DFT results

PBEsol+SOC gives Sn₃Pd₂Co₆Sb [Pmm2] a density of states within about 0.4 eV of the Fermi level of 1.269 states/eV per atom, a largest spin moment on one atom of 0.901 μB and a largest orbital moment on one atom, in size of 0.091 μB.
TPSS predicts that Mo₅W₂Ta [P4/mmm] has a density of states within about 0.4 eV of the Fermi level of 0.485 states/eV per atom and an energy relative to the I4/mmm order of -1.462 meV/atom.
rev-vdW-DF2 gives Ga₂BN₂Sb [P3m1] (using the Al₂BN₂Sb cell parameters) a density of states within about 0.4 eV of the Fermi level of 0.113 states/eV per atom.
DFT (LDA) gives VHgS₂ [Pmc2₁] (ferromagnetically ordered) a density of states within about 0.4 eV of the Fermi level of 0.611 states/eV per atom and a largest spin moment on one atom of 0.003 μB.
DFT-PBEsol predicts that NiLiRb₂F₆ [Fm3̄m] (spin polarization neglected) (remark: doubtful) has a density of states within about 0.4 eV of the Fermi level of 0.512 states/eV per atom.
DFT (LDA) predicts that AlTa₁₂Si₅C₆ [P6̄2m] has a density of states within about 0.4 eV of the Fermi level of 0.357 states/eV per atom.
DFT-HSE06 gives Pb₂ZnBeAs₄ [Fmm2] a density of states within about 0.4 eV of the Fermi level of 0.056 states/eV per atom.
DFT-HSE06 gives Bi₂Sn₃Se₃Te₃ [C2/m] (+2% biaxial strain parallel to (010)) a density of states within about 0.4 eV of the Fermi level of 0.211 states/eV per atom.
PBEsol+SOC predicts that Cr₃TaS₈ [R3̄m] (spin-parallel state) has a density of states within about 0.4 eV of the Fermi level of 0.528 states/eV per atom, a largest spin moment on one atom of 2.350 μB and a largest orbital moment on one atom, in size of 0.026 μB.
DFT-HSE06 gives Zn5Ir6Al [Immm] (+2% uniaxial strain along [100]) a density of states within about 0.4 eV of the Fermi level of 0.373 states/eV per atom, an energy relative to the unstrained cell of 5.015 meV/atom and a uniaxial stress, positive in tension of 5.952 GPa.
DFT-r2SCAN gives NbZr₂CrN₄ [I4̄m2] (spin polarization neglected) a density of states within about 0.4 eV of the Fermi level of 0.634 states/eV per atom.
rev-vdW-DF2 gives SnNb₃S₅Se₃ [P3m1] (under 1 GPa pressure) a density of states within about 0.4 eV of the Fermi level of 0.504 states/eV per atom.